Calculated properties

compound; space group; case; functional; remark; result
C2H6S2; P212121; +4.5% shear strain between [100] and [010]; r2SCAN+D3(BJ)-ATM; -; mh* (harmonic average over directions) 3.743 m₀
BaNiPb2; Cmcm; -; GGA-PBEsol; -; compression modulus 53 GPa
Fe7Pd9; I4/mmm; +1% biaxial strain in the (110) plane, other dimensions held; r²SCAN; not the ground state; magnetic moment per atom 0.28 μB per atom
Bi4Sb2Te9; No. 8; -; HSE06+D3(BJ); -; calculated direct band gap 0.696 eV